At the LDA level, polar orthorhombic (Pca21) Hf0.5Zr0.5O2 with Lu on 6.25% of the cation sites and Ta on 6.25% of the cation sites (stress-free, one quasi-random Hf14Zr14Lu2Ta2O64 cell, uniform polarization reversal with the polar and spacer layers swapping roles) (remark: the same calculation in r2SCAN+rVV10 missed its lab check; another path to the same state is lower; real films switch at far lower fields) shows an intrinsic switching field from the maximum slope of the energy path, forward of 19.5 MV/cm and a homogeneous-switching coercive field from the path's steepest slope, backward of 19.4 MV/cm.
According to PBEsol, polar orthorhombic (Pca21) HfO2 with V on 12.5% of the cation sites and compensating vacancies on 3.12% of the cation sites (stress-free, one quasi-random Hf27V4O64 cell, uniform polarization reversal with oxygen crossing the cation planes, through Pbcm) (remark: the same calculation in r2SCAN+rVV10 missed its lab check; real films switch at far lower fields) has an intrinsic switching field from the maximum slope of the energy path, forward of 18.8 MV/cm and a homogeneous-switching coercive field from the path's steepest slope, backward of 25.9 MV/cm.